DFT results

According to r2SCAN+rVV10, Sb4Te3Se3 (space group R3m) has a D_calc of 6.12 g cm⁻³, an energy relative to the most stable decomposition products of 5 meV per atom and a cohesive energy of 2.89 eV per atom.
At the r²SCAN level, Sr2ScOsO6 (space group Cmc2_1) shows a formation energy from the elements of -2.8 eV per atom.